First-principles data

## β-Si3N4 (P63/m), Mg on Si's site next to Si on N's site, on the N site with 3 Si neighbours at a mean 1.74 Å, net spin 1 μB at charge +2 and 0 μB at charge +1, in a metastable form at charge +1
HSE06 results
remark: it has rearranged away from the named sites; a lower electronic state was found; such energies were too low in their lab check
vertical emission energy if radiative (electron capture at charge +2): 1.72 eV
vertical photoionization energy (electron release from charge +1): 3.59 eV
vertical emission energy if radiative (hole capture at charge +1): 2.18 eV
vertical photoionization energy (hole release from charge +2): 4.05 eV

## C_Si associated with H near the interface of SiO2 on 4H-SiC(11-20), depth 2.3 Å in 4H-SiC, interface 1
HSE06 results
remark: one site in one model; its depth differs with its charge; not checked against measurements
binding energy (positive if bound) relative to a free H atom (charge +1 before and after): 3.62 eV
binding energy (positive if bound) relative to a free H atom (Fermi level at the VBM of 4H-SiC): 3.29 eV

## aqueous reaction of HF with SiF3–N(SiH3)2 (a molecular model of silicon nitride) to cleave the Si–N linkage, microsolvated by 2 extra waters, 1 mol/L etchant, associative route
ωB97M-V/SMD//B3LYP-D4 results
remark: this method missed its lab check
Gibbs energy of the reactant complex relative to the separated reactants (25 °C): 27.6 kJ/mol
Gibbs energy of the first transition state relative to the separated reactants (Si-F forms and H transfer, 25 °C): 32.2 kJ/mol
Gibbs energy of the first intermediate relative to the separated reactants (adduct, 25 °C): 10.2 kJ/mol
Gibbs energy of the second transition state relative to the separated reactants (2 H transfers, 25 °C): 27.9 kJ/mol
Gibbs energy of the second intermediate relative to the separated reactants (adduct, 25 °C): 0.5 kJ/mol
Gibbs energy of the third transition state relative to the separated reactants (Si-O forms, 25 °C): 11.5 kJ/mol

## monoclinic HfO2 (P21/c), Te on O's site, charge -1, spin 1/2, on the O site with 3 Hf at a mean 2.08 Å, about C1 symmetry, nucleus: Hf with 6 O at 2.10 to 2.24 Å and 1 Te at 2.58 Å, with the most spin
r²SCAN on HSE06 geometries results
net spin on the atom (in its Voronoi cell): 0.331 electrons